1. CuAl₂(110) on top of VIr₃(111): r2SCAN+rVV10 work of separation 4.54 J/m², shortest distance across 2.47 Å, contact potential -1.03 eV